Within revPBE+D3(BJ), neutral V(S) (site 2 of 2) in SnSSe [P3m1] (24-atom cell, from the pure elements) is found to have a formation energy of 1.85 eV.
copper titanium sulfide (CuTi2S4) [I4_1/amd] was studied in GFN1-xTB (tight binding), where its density of electronic states g(E) within roughly 0.4 eV on either side of the Fermi level equals 1.010 states/eV per atom.